* In-Ga-Zn oxide (amorphous, 2:1:1 metal atomic ratio), In atom (bonded to 4 O at 2.01 to 2.11 Å), quenched, defect-free, sample ID 8: HSE06 on r²SCAN geometries (remark: such values missed their lab check, which had only other elements; a learned potential made the glass) quadrupole coupling C_Q of ¹¹⁵In -198 MHz
* Zn–(Me-amd) bond cleavage in Zn(Me-amd)(C2H5)* on Co(0001), giving Zn(C2H5)* + Me-amd*, Me-amd: N,N'-dimethylacetamidinate: optB88-vdW//rev-vdW-DF2 (remark: the same calculation in rev-vdW-DF2 missed its lab check; no saddle, as the path falls straight to the products; a reactant or product has no intact minimum) energy of the proposed path's top relative to the gas-phase reactant -2.29 eV
* [MoO(C5H7O2)(OH)2(H2O)](aq), distorted octahedral, doublet, ligand bound by 2 carbonyl O; ligand, in any protonation state: acetylacetonate: B3LYP-D4/C-PCM with no outer waters bond length from Mo to the ligand's carbonyl O 2.070 Å, bond length from Mo to oxo 1.688 Å, bond length from Mo to hydroxide 1.945 Å, bond length from Mo to water 2.500 Å
* cyclo[CH2CH2CH2CH2CH2]* → cyclo[CH2CH2CH2CH2CH]* + H* on the Si-terminated HfSi(210) surface (b < c < a setting): r²SCAN+rVV10//rev-vdW-DF2 (remark: not checked against measurements) reaction energy (each species adsorbed separately) 0.51 eV
* gaseous CFBrI, name: bromofluoroiodomethyl radical: binary-encounter-Bethe (BEB) theory on G0W0 levels//ωB97X-D3(BJ) (remark: not checked against measurements) electron energy at the peak of the ionization cross section 68 eV
* 4H-SiC, Vac_C–Ge_Si complex, at the h site of Si and the k site of C, spin moment 0 μB in charge state +2 and 1 μB in charge state +1: DFT-r2SCAN mass-weighted displacement ΔQ between the charge states (+2/+1) 1.75 amu^½ Å, largest displacement of an atom between the charge states (+2/+1) 0.16 Å
* bixbyite In2O3 [#206], Si_In–Ga_In complex, charge +1, C1 symmetry, local vibrational mode: the 3rd highest of 4 found about its light atoms: PBEsol at r²SCAN's lattice (remark: its lab check passed, but had no case like this) harmonic wavenumber 698 cm-1
* the reaction Al(N(CH3)2)3* → Al(N(CH3)2)2* + N(CH3)2* on Al-terminated RuAl(100) precovered with 1.9 tmm per nm², 1.61 nm² cell, tmm: trimethylenemethane: RPBE//rev-vdW-DF2 (remark: the reactant is unbound in this method, so this means little) activation barrier from the adsorbed reactant 0.62 eV
* WSi2 [I4/mmm], interstitial S, under 1 bar each of H2S and H2, if no compound forms: r²SCAN+rVV10 on rescaled r²SCAN geometries (remark: not checked against measurements) log10 of the solubility in S atoms per host atom (100 °C) -100.9, log10 of the solubility in S atoms per host atom (400 °C) -57.3, log10 of the solubility in S atoms per host atom (800 °C) -36.9
* bilayer of PtSSe (Se-Pt-S from the bottom) on H-MoTe2 in AbA BaC stacking, registry given bottom first, anions in caps, strained to a shared lattice constant a: optB86b-vdW (remark: not checked against measurements) electrostatic potential step (vacuum above minus below) -851.9 mV, interlayer shear mode of rigid layers 15.8 cm-1, interlayer breathing mode of rigid layers 26.5 cm-1
* La2O3(0001) (hexagonal, hydroxylated, 10.0 OH/nm²), O atom (bonded to C, and to La of the surface; accepting an H bond from O) of intact adsorbed HCOOH, at a coverage of 0.83/nm²: HSE06 ΔSCF on r²SCAN+rVV10 geometries (remark: its lab check passed, but had no case like this; one of several forms of this termination; the surface is metastable, as it has a lower form; the substrate's O line converged slowly; at best metastable, as a reacted form is lower; a bond of the surface opens; a little less sure, as it converged slowly) core-level O 1s binding-energy shift (relative to the substrate's own line) 2.37 eV
* TiN(001)/a-SiO2/TiN(001) stack with 1.7 extra O atoms per nm², Si atom (bonded to 3 O at 1.61 to 1.71 Å and 1 Si at 2.46 Å; 1.5 Å from the defect's centre; 3.0 Å into the amorphous SiO2 from the electrode's outer plane) at an O vacancy (3.9 Å into the amorphous SiO2 from the electrode's outer plane) in a stack: DFT-r2SCAN (remark: one small model of the interface) Bader charge of Si (ground state) 2.43 e, gain of electrons on the atom with a core hole (in the bands within about 1 eV of the Fermi level) 0.04